Simulation summary

Crystal	Symmetry	System	Method	Remark	Surface energy [J/m2]
NiSi2	Fm-3m	(311) surface, 9.8 Å film	r2SCAN	-	1.5
AuAg intermetallic	Pmma, orthorhombic	(001) slab, film 10.0 angstroms in thickness	r²SCAN+rVV10+SOC	doubtful: it includes the strain energy of another functional's geometry	1.3
Ti₂Ga₃ intermetallic	P4/m, tetragonal	(100) slab, film 9.3 angstroms in thickness	PBEsol	-	1.8
VO (vanadium(II) oxide)	P4/nmm, tetragonal	(100) slab, film 9.8 angstroms in thickness	r²SCAN+D3(BJ)	-	1.1
HfNbWC₃ (hafnium niobium tungsten carbide)	P3m1, trigonal	(112̄0) slab, film 4.7 angstroms in thickness	r2SCAN	-	3.3
BaCo₂N₂ (barium cobalt nitride)	I4/mcm, tetragonal	(101) slab, film 5.0 angstroms in thickness	r2SCAN	-	1.1
Mo₅Al₃ intermetallic	I4/mcm, tetragonal	(001) slab, film 11.1 angstroms in thickness	PET-MAD-S 1.6 (machine-learned potential)	-	2.6
CoRuP₂ (cobalt ruthenium phosphide)	P2₁/m, monoclinic	(001) slab, film 17.3 angstroms in thickness	MACE-MPA-0 (machine-learned potential)	-	1.3
Zr₂RhAu₆ intermetallic	C2/m, monoclinic	(100) slab, film 12.0 angstroms in thickness	r2SCAN	-	1.3
Ti₄NbN₄ (titanium niobium nitride)	I4/m, tetragonal	(100) slab, film 10.0 angstroms in thickness	r2SCAN	-	2.4
ordered Sn₀.₅Ge₀.₅Te(100) slab	Fdd2, orthorhombic	film 19.4 angstroms in thickness	MACE-MPA-0 (machine-learned potential)	-	0.3
Ti₄CrGa₃ intermetallic	I4/mmm, tetragonal	(100) slab, film 8.5 angstroms in thickness	PBEsol	-	1.9